Computed values

Crystal  Space group  System  Method  Remark  Result
alpha-SnO  -  Br incorporated on the O sublattice (Br_{O}), each chemical potential set to the energy per atom of the pure element  hybrid DFT (HSE06)  an unsure finite-size correction; not checked against measurements  formation energy with the Fermi level at midgap 4.25 eV; favored charge state for the Fermi level at the gap center 1 e; E_form at the VBM (q = +1) 4.08 eV
the aqueous cleavage of the Ge-O bond of Ge(OH)3-OGe(OH)3 (a cluster model of GeO2) by HF2⁻  -  3 further explicit waters, etchant at 1 mol/L, associative path  r2SCAN-D4/SMD//B3LYP-D4  this method missed its lab check  Gibbs free energy of the reactant complex relative to the separated reactants at 25 °C -13.9 kJ/mol; G(TS1) − G(separated reactants) for Ge–F formation at 25 °C 3.6 kJ/mol; ΔG(INT1, adduct) at 25 °C relative to separated reactants -10.5 kJ/mol; ΔG(separated reactants → TS2) at 25 °C (H transfer) -7.8 kJ/mol; G_rel of intermediate 2 (adduct, 25 °C, reference: reactants at infinite separation) -4.5 kJ/mol; Gibbs free energy of TS3 (Ge-O bond cleavage) relative to the separated reactants at 25 °C 4.4 kJ/mol
amorphous In-Ga-Zn oxide (In:Ga:Zn = 1:1:4)  -  O atom (bonded to 2 In and 2 Zn at 1.95 to 2.40 Å), defect-free, quenched sample 3  HSE06 on r2SCAN geometries  such values missed their lab check; a learned potential made the glass  electric quadrupole coupling constant C_Q of the O-17 nucleus -3.40 MHz
Al2O3 (amorphous, 7.2 surface OH per nm²)  -  Br atom (no bond to the surface; accepting 3 H bonds from O) of reacted HBr (split into Br (with no bond to the surface) and H (on O)), adsorbed at an areal density of 0.90/nm²  PBEsol ΔSCF on r2SCAN+rVV10 geometries  its lab check passed, but had no case like this; one small patch, and a learned potential made the glass; the surface is metastable, as it has a lower form; other products may be lower  Br 3d5/2 binding energy (referenced to the vacuum level of the adsorbate-free surface, calibrated to one measured line) 73.57 eV
a-SiO2 terminated by OH at an areal density of 4.1 nm⁻²  -  band of the symmetric Si-C stretch of CH3 bonded to Si (mixed with the motion of the slab's own bonds; one mode per cell) at the reacting site after the step O-H* + SiMe3(NMe2) → O-SiMe2(NMe2)* + CH4, 1.5 nm² supercell  DFT (PBEsol)  one small patch, and a learned potential made the glass; the product may have lower forms  mean bond distance of the stretching bonds 1.857 Å
gaseous SiCl3CH2CHCH2  -  10 Pa partial pressure, N2 buffer gas at 100 Pa  unimolecular rate theory on CCSD(T)//PBE0-D3(BJ)  the same calculation in ωB97M-V missed its lab check on main-group rates; faster routes may be missing; the program warned about an electronic state  lg(k_upper / s⁻¹) at 100 °C, one-step unimolecular decomposition, sum over channels -26.9; lg(k_upper / s⁻¹) at 200 °C, one-step unimolecular decomposition, sum over channels -17.2; lg(k_upper / s⁻¹) at 300 °C, one-step unimolecular decomposition, sum over channels -10.9; lg(k_upper / s⁻¹) at 400 °C, one-step unimolecular decomposition, sum over channels -6.5; T at which k_uni,max = 0.01 s⁻¹ (upper bound, all one-step unimolecular decomposition channels) 545 °C
SiI2/TaSi2(10-12) (Si-terminated)  -  -  rev-vdW-DF2  some starts fell apart, so it may be short-lived  change in zero-point vibrational energy (ZPVE) upon adsorption 0.03 eV; q_Bader(ads) -0.34 e; ΔΦ (after minus before adsorption) at one adsorbate per 1.53 nm² -0.11 eV; highest-frequency harmonic mode of the adsorbate 407 cm-1
CuAl2  I4/mcm  S trapped at a vacancy of Al, S next to 4 Al and 2 Cu, including the vacancy's formation, S taken from H2S with release of H2, removed Al referred to the pure element  PBEsol on rescaled r2SCAN geometries  not checked against measurements  dissolution energy neglecting zero-point vibrations 0.64 eV; solution energy including r2SCAN zero-point energy 0.55 eV
reactant complex of the gas-phase reaction Hf(N(CH3)2)3Cp + C6H5OH → Hf(OC6H5)(N(CH3)2)3 + CpH  -  singlet; second reactant: a molecular model of a phenolic hydroxyl; surface modeled: an oxidised carbon mask, or a resist  ωB97X-D3(BJ)  -  entropy minus the summed entropies of the isolated reactants, all at 1 bar and 298 K -187.2 J/(mol K); Hirshfeld fragment charge (first reactant) 0.08 e
Al3Sc  Pm-3m, No. 221  Si incorporated on the Al sublattice (Si_{Al})  DFT (r2SCAN)  not checked against measurements  Si impurity formation energy, referenced to bulk Si and bulk Al 0.41 eV
Al(Me-amd)(CH3) adsorbed on Cu(111)  -  Me-amd: N,N'-dimethylacetamidinate  r2SCAN+rVV10//rev-vdW-DF2  the same calculation in rev-vdW-DF2 missed its lab check  formation energy ΔE_f with respect to solid aluminum and gaseous CH4, NH3 and H2 3.11 eV
the reaction Rh(CH3C(O)CC(CH3)O)(acac)2* → Rh(acac)2* + CH3C(O)CC(CH3)O* on Al/Rh-terminated RhAl(110)  -  acac: acetylacetonate  harmonic transition-state theory on rev-vdW-DF2  this method missed its lab check on barriers; the surface itself rearranges; close to its periodic image, so may depend on the cell's size; the barrier may be too low, as DFT didn't follow the whole path; the barrier may be far too high, as the path may not begin at the reactant's lowest pose; the saddle is mainly another motion than the bond's breaking  log10 of the forward rate constant in s⁻¹ at 200 °C 4.7; log10 of the forward rate constant in s⁻¹ at 300 °C 6.9; log10 of the forward rate constant in s⁻¹ at 400 °C 8.4
amorphous multicomponent oxide with In, Ga and Zn cations in a mole ratio of 1:3:2  -  O atom (bonded to 1 Ga and 2 Zn; 3.62 Å from the defect) at an O vacancy holding one H (charge +1; as H on metal; the missing O was bonded to 2 In and 1 Ga; nearest metals Ga at 1.8 Å, In at 2.1 Å, In at 2.2 Å, Ga at 3.1 Å and Ga at 3.2 Å)  LAK on r2SCAN geometries  such values missed their lab check; a learned potential made the glass  electric quadrupole coupling constant C_Q of the O-17 nucleus 3.97 MHz
Sr/1H-MoS2 monolayer with one upper-face S monovacancy (one Sr atom, no substrate)  -  -  rev-vdW-DF2 on r2SCAN+rVV10 geometries  the same calculation in r2SCAN+rVV10 missed its lab check; an electronic state is unsure  saddle-point energy for passing through, measured from the free-atom limit 5.06 eV; E_TS for penetration vs. adatom on the pristine sheet 6.25 eV
wurtzite AlN  P63mc, No. 186  H interstitial defect complexed with Zn incorporated on the Al sublattice (H_{i}–Zn_{Al}), charge 0, atom: Zn with 1 H at 1.78 Å and 4 N at 1.94 to 2.43 Å, part of the defect  DFT (r2SCAN)  -  ground-state q_Bader(Zn) 1.01 e
gas-phase reaction Co(acac)(CO)2 → Co(acac)(CO) + CO  -  acac: acetylacetonato  a collision-limit estimate on PBE0-D3(BJ)  not checked against measurements; a ground state's spin is unsure  log10 of an upper bound on the high-pressure rate constant in s⁻¹ at 200 °C 7.3; log10 of an upper bound on the high-pressure rate constant in s⁻¹ at 300 °C 9.1; log10 of an upper bound on the high-pressure rate constant in s⁻¹ at 400 °C 10.3